Computed values

Compound & Space group & Case & Theory & Remark & Result & experimental value \\
\hline
CdZn2O3 & P3m1 & - & DFT (r2SCAN) & - & formation energy -1.46 eV/atom & - \\
AsLi2MgO8PPb & No. 143 & - & MACE-MPA-0 (machine-learned potential) & - & formation energy -2.18 eV/atom & - \\
ordered Si0.1Ge0.9 & No. 44 & - & GFN1-xTB (tight binding) & - & bulk modulus 69 GPa & - \\
trigonal Se & P3221 & -3.6% biaxial strain in the (0001) plane & MACE-MPA-0+D3(BJ) (machine-learned potential) & doubtful: it relaxed to a cell whose proportions differ from the given one's by over 8% & energy relative to the unstrained cell 5.271 meV/atom; mean in-plane stress, positive in tension -0.805 GPa & - \\
ordered InP0.375As0.625 & No. 6 & - & rSCAN & - & hole mass (harmonic mean over directions) 0.070 m_e & - \\
BrCaSb & No. 69 & - & SevenNet-0 (machine-learned potential) & - & lowest optical phonon at the zone centre (negative if imaginary) 19.45 cm⁻¹ & - \\
BSb & - & sheet, +2.4% biaxial strain in its plane & hybrid DFT (HSE06) & - & electron affinity 4.20 eV & - \\
ScF3 & Pm-3m & - & DFT (PBE) & - & lowest optical phonon at the zone centre (negative if imaginary) 129.5 cm⁻¹; mean electronic relative permittivity 2.230; long-wavelength refractive index (mean over directions) 1.493; birefringence (extraordinary less ordinary index) 0.000 & refractive index 1.401 (at 589 nm) \\
AlInNSb & No. 160 & - & DFT (PBEsol) & - & lattice constant a 3.869 Å; lattice constant c 19.77 Å; density 5.394 g/cm³; mean distance to the nearest neighbour 2.155 Å & - \\
Hf2O8SnZr & No. 25 & - & PBEsol+U & - & hole mass (harmonic mean over directions) 1.439 m_e & - \\
O6SnSrTi2 & No. 123 & - & DFT (PBEsol) & - & shear modulus (Hill average) 104.2 GPa; Young's modulus (Hill average) 264.0 GPa; elastic constant C11 333.7 GPa; elastic constant C12 115.5 GPa; elastic constant C13 116.2 GPa & - \\
CsPbIBr2 (cesium lead iodide dibromide) & No. 123 & - & r²SCAN+D3(BJ) & - & hole mass (harmonic mean over directions) 0.163 m_e & - \\